Simulation summary

Within LDA, SrCaRh4Sn4 (Cmmm) (remark: doubtful: it includes the strain energy of another functional's geometry) is found to have an energy of mixing from SrRh2Sn2 and CaRh2Sn2 in the I4/mmm structure of 1.344 meV/atom.